Computed values

crystal	space group	case	functional	result
W	Im-3m	P replacing W at a ⟨100⟩ dislocation of edge character, slip vector ⟨100⟩ on (011), line sense along ⟨011⟩, one defect per 8.9 Å of dislocation length	PBEsol	distance from P to its nearest atom (in the bulk) 2.71 Å; Löwdin charge of P (in the bulk) -0.12 e
Ge	Fd-3m	substitutional P on the Ge site at the 90° Shockley partial dislocation, Burgers vector 1/6⟨112⟩, line along ⟨110⟩, glide plane (111), core structure: glide set, with the single-period reconstruction, one defect per 16.1 Å of line	r²SCAN	distance from P to its nearest atom (at the core, charge -1) 2.37 Å; Löwdin charge of P (at the core, charge -1) -0.06 e; distance of its best site from the core's centre (charge -1) 1.6 Å; excess Voronoi volume of its best site in the clean core (charge -1) -0.6 %